Simulation summary

LDA against the same structure relaxed again predicts that SrO2 (space group I4/mmm) (compare: structure) has a total energy in the local density approximation minus that of the lower structure in the attempt's report of 16 meV per atom.